Calculated properties

According to r2SCAN, LiBa2Ge3 (P6/mmm) has a formation energy from the elements of -0.6 eV per atom.
According to r2SCAN, from the Fermi surface, monoclinic niobium(IV) telluride (C2/m, No. 12) has a mean free-carrier plasma frequency ω_pl of 2.15 eV.